DFT results

[rev-vdW-DF2] Al(CH3)ClF adsorbed on Al-terminated RuAl(100): shortest bond from adsorbate Al to surface Ru = 2.57 Å, shortest bond from adsorbate Al to surface Al = 2.70 Å, shortest bond from adsorbate Cl to surface Al = 2.41 Å, shortest bond from adsorbate F to surface Al = 1.87 Å, Al-C bond length within the adsorbate = 1.97 Å, C-H bond length within the adsorbate = 1.10 Å
[rev-vdW-DF2] Al(acac) adsorbed on Ru(10-11), acac: acetylacetonate: shortest bond from adsorbate Al to surface Ru = 2.42 Å, shortest bond from adsorbate C to surface Ru = 2.12 Å, shortest bond from adsorbate O to surface Ru = 2.25 Å, longest C-C bond length within the adsorbate = 1.51 Å, Al-O bond length within the adsorbate = 1.80 Å, longest C-O bond length within the adsorbate = 1.41 Å